With HSE06, we obtain for interstitial H near the interface of Si2N2O on Si(001) (4.3 Å into the amorphous Si2N2O from interface 2, bonded to 1 N at charge +1, bonded to 2 Si at charge -1, Fermi level at the VBM of Si, against H2 molecules) (remark: one site in one model; its depth differs with its charge; not checked against measurements) a defect formation energy in charge state -1 of 2.10 eV.
Calculations on an H at an O vacancy site in amorphous Ga Zn oxide with Ga and Zn in the atomic ratio 1:1 (site-averaged, Fermi level at the conduction band minimum (n-type limit), ½O2 and ½H2 references) with r²SCAN (remark: a learned potential made the glass; not checked against measurements) yield a formation energy in charge state +1 of 3.76 eV.
Calculations on oxygen vacancy (V_O) close to the interface between amorphous Al2O3 and amorphous SiO2 (3.7 Å into a-Al2O3 from interface 1, 3 Al neighbors (E_F = E_VBM of a-Al2O3, μ set by O2 molecules)) with r²SCAN (remark: one site in one model; not checked against measurements) yield a defect formation energy in charge state +1 of 4.72 eV and a defect formation energy in charge state 0 of 6.49 eV.
Calculations on fluorine substituting for oxygen in amorphous indium gallium zinc oxide (In:Ga:Zn = 3:1:2) (at an O site with original In–O bond lengths of 2.07, 2.13 and 2.15 Å, E_F at the CBM, referenced to ½F2 and ½O2) with HSE06 (remark: a learned potential made the glass; not checked against measurements; one site in one model; the ion has left its site, so it's more like an interstitial near a neutral vacancy) yield a formation energy in charge state -1 of 0.18 eV.
Calculations on AlH(N(CH3)3) adsorbed on the Co(0001) surface with RPBE//rev-vdW-DF2 (remark: the same calculation in rev-vdW-DF2 missed its lab check) yield an E_form using solid Al and CH4, NH3 and H2 gases as references of 2.19 eV.
With rev-vdW-DF2, we obtain for CH2C(O)CHC(CH)O adsorbed on I-precovered Rh(111) with 3.0 I atoms per nm² (surface cell area 1.01 nm²) (remark: this method missed its lab check on clean surfaces) a formation energy (gas-phase references: CH4, H2O, H2) of 5.65 eV and a change in adsorbate binding energy from the clean surface (positive = weakened, negative = strengthened) of 0.11 eV.
Calculations on nitrogen substituting for oxygen in amorphous indium gallium zinc oxide (In:Ga:Zn = 10:1:1) (O site with original O–In bond lengths of 2.15, 2.15, 2.21 and 2.21 Å, E_F at the CBM, referenced to ½N2 and ½O2) with HISS (remark: a learned potential made the glass; not checked against measurements, and a related check on crystals missed; a single hole may be bound too weakly; one site in one model) yield a formation energy in charge state 0 of 5.14 eV.
Calculations on CH3N(C)CH2C(CH2)O(ads) on Ni(111) with optB88-vdW//rev-vdW-DF2 (remark: the same calculation in rev-vdW-DF2 missed its lab check) yield a reaction energy of formation from gaseous CH4, NH3, H2O and H2 of 4.90 eV.
With rev-vdW-DF2, we obtain for Ti(CH3)Cp2 adsorbed on Si-terminated C49-TiSi2(021) (axes a < c < b) (remark: this method missed its lab check; some starts fell apart, so it may be short-lived) a formation energy relative to Ti(s), CH4(g) and H2(g) of 9.83 eV.
Calculations on near-interface O vacancy in Al2O3/GaN(0001) (1.1 Å into amorphous Al2O3 from interface 2 (N face, (000-1), of GaN), site bonded to 3 Al, E_F at the GaN VBM, relative to O2 molecules) with r²SCAN (remark: one site in one model; the defect moves or rebonds away from this site; not converged with the cell's size; not checked against measurements) yield a defect formation energy in charge state -2 of 12.59 eV.
Calculations on substitutional N on the O site in amorphous In-Ga-O (In:Ga = 3:1) (at an O site with original In–O bond lengths of 2.06, 2.07 and 2.10 Å, E_F at the CBM, referenced to ½N2 and ½O2) with HISS (remark: a learned potential made the glass; not checked against measurements, and a related check on crystals missed; a single hole may be bound too weakly; one site in one model) yield a formation energy in charge state 0 of 4.67 eV.
With RPBE//rev-vdW-DF2, we obtain for Si-terminated IrSi(011) slab (axes b < a < c) carrying adsorbed NH2 (remark: the same calculation in rev-vdW-DF2 missed its lab check) an E_f (vs. NH3(g), H2(g)) of -0.58 eV.